{"compound": "La3Sr", "space_group": "#221", "method": "GGA-PBEsol", "DOS within ~0.4 eV of EF [states/eV per atom]": 1.603, "Voigt–Reuss–Hill shear modulus [GPa]": 13.98, "E_Hill [GPa]": 34.96, "ω_max(Γ) of the simulation cell [cm⁻¹]": 113.6, "ΔE_mix vs. Fm-3m Sr and Fm-3m La [meV per atom]": 133.1, "ν_VRH": 0.250}